Computed values

Within r2SCAN+rVV10, a parallel bilayer of GaS on H-MoTe2 with its upper layer shifted 5/12 of the cell's long diagonal from AbA AbbA stacking (sites lettered from the bottom, anions in capitals, strained to a common lattice, AbA BccB is at 1/3) (remark: not checked against measurements) is found to have an energy relative to AbA BccB stacking of 9.63 meV per unit cell, an interlayer spacing between the facing atomic planes of 3.455 Å and an electrostatic potential step (vacuum above minus below) of 16.7 mV.
Within rev-vdW-DF2, a bilayer of GaSe-type Ga2SSe (Se-Ga-Ga-S from the bottom) on H-MoTe2 midway between AbA BccB and AbA CaaC stacking (sites lettered from the bottom, anions in capitals, strained to a common lattice) (remark: not checked against measurements; sensitive to the choice of valence shells) is found to have an energy relative to AbA BccB stacking of 19.80 meV per unit cell and an interlayer spacing between the facing atomic planes of 3.462 Å.
a parallel bilayer of GaSe-type AlS on H-MoTe2 midway between AbA BccB and AbA CaaC stacking (sites lettered from the bottom, anions in capitals, strained to a common lattice) was studied in r2SCAN+rVV10 (remark: not checked against measurements), where its energy relative to AbA BccB stacking equals 16.34 meV per unit cell, its interlayer spacing between the facing atomic planes equals 3.570 Å and its electrostatic potential step (vacuum above minus below) equals 69.5 mV.